L12 Ag3In, +1% strain applied along the [111] axis; hybrid DFT (HSE06) (remark: doubtful: the k-mesh, or the interpolation on it, may be too coarse; without LO-TO splitting); highest phonon wavenumber at q = 0 (without LO–TO splitting) 143 cm⁻¹
MgLaCuAu [R3m]; DFT (PBEsol) (remark: without LO-TO splitting); highest phonon wavenumber at q = 0 (without LO–TO splitting) 269 cm⁻¹
CsIrSe2 [P6_3/mmc]; PET-MAD-S 1.6 (machine-learned potential); bulk modulus B 60 GPa
ZrNiCuAl [F-43m], ε_biax = +0.75% in the (001) plane; MACE-MPA-0 (machine-learned potential) (remark: without LO-TO splitting); highest phonon wavenumber at q = 0 (without LO–TO splitting) 267 cm⁻¹
Al6As5Sb [P3m1], -1.5% biaxial strain in the (0001) plane; DFT (r2SCAN); strain-induced change in total energy 5.599 meV atom⁻¹; avg. in-plane stress (+ = tension) -2.547 GPa
LaPtTe [P-6m2]; r2SCAN+rVV10; volume 25.2 A^3/atom
Ba4PN [P2/m]; hybrid DFT (HSE06) (remark: doubtful: it includes the strain energy of another functional's geometry); E_form -0.64 eV/atom
BaTiNb2O8 [P-3m1], +3% strain applied along the [11-20] axis; DFT (r2SCAN); mean transverse normal strain -1.082 %
La2Pt [I4/mcm], on the lattice of La2Ni; HSEsol; density of states within about 0.2 eV of the Fermi energy 0.816 states/eV per atom
BaCaH2O2At2 [Cm]; DFT (r2SCAN); volume 25.7 A^3/atom
Sc2Co3Ga [R-3m], at 10 GPa; rVV10; volume 13.5 A^3/atom
CoPt2Cu [P4/mmm]; DFT (LDA) (remark: doubtful: it includes the strain energy of another functional's geometry); E_form -0.08 eV/atom